Simulation summary

CaCo4Sn6, (001) slab, about 9 Å thick (on the ordered crystal's own axes), with Ge for the outermost Sn by DFT-HSE06 -> calculated energy gap 0.0 eV
BaScZn2 (P4/mmm) by DFT-r2SCAN -> calculated energy gap 0.0 eV